Simulation summary

Crystal  Space group  Case  Theory  E_form of the lowest-energy stoichiometric antisite pair [eV]
AsTeSe  C2/m  -  r2SCAN+rVV10  0.46
Mn2ZnN  Cmcm  -  r²SCAN  1.63
wurtzite-derived BeSiN2  -  elements: metals  r²SCAN  1.82
Sr3Si2As4  C2/c  -  r²SCAN  2.22
BaTm2S4  Pnma  -  r²SCAN  2.62
antiperovskite Ti3AlN  -  -  r²SCAN  1.55
Mn2Pd3CuIn2  R3m  -  r²SCAN  0.01
Y2Ir2Al  Immm  elements: metals  PBEsol  1.86
Pa3Mn2Al3  C2/m  -  r²SCAN  1.47
ordered CdTe0.75Se0.25  Pmm2  -  r2SCAN+rVV10  2.08
Fe4Co5  I4/mmm  elements: metals  r²SCAN  0.44
Co8Sn  I4/mmm  -  r²SCAN  0.48
Mg2In2Te5  P-3m1  -  r2SCAN+rVV10  0.05
MgNiAl4  Pmma  -  r²SCAN  0.76
half-Heusler MgPtSb  -  -  r²SCAN  1.34
Zr4Zn2N  Fd-3m  -  r²SCAN  1.00